r²SCAN predicts that Sn6Se2Te3S [C2] (remark: doubtful: the cells may differ in a second way, such as a distortion that only some of them made, so their differences needn't come from the stated change) has a density of 5.896 g/cm³ and a mean distance to the nearest neighbour of 2.871 Å. PBEsol predicts that D022 NbAl3 [I4/mmm] (-1.6% (110) biaxial strain) has a lowest optical phonon at the zone centre (negative if imaginary) of 182.6 cm⁻¹. PET-OMAD-S (machine-learned potential) predicts that Cu3VSe3Te [R3m] has a volume of 21.8 Å³/atom. r²SCAN gives Hf5Sc3In [Fmm2] a mean distance from Hf to its 12 nearest neighbours of 3.170 Å.